Computed values

gaseous AsO2F, name: fluorodioxoarsenic; binary-encounter-Bethe (BEB) theory on G0W0 levels//ωB97X-D3(BJ) (remark: not checked against measurements); total electron impact ionisation cross-section at 15 eV: 0.278 Å²; total electron impact ionisation cross-section at 20 eV: 1.48 Å²; total electron impact ionisation cross-section at 30 eV: 3.64 Å²; total electron impact ionisation cross-section at 50 eV: 5.87 Å²; total electron impact ionisation cross-section at 70 eV: 6.69 Å²; total electron impact ionisation cross-section at 100 eV: 6.94 Å²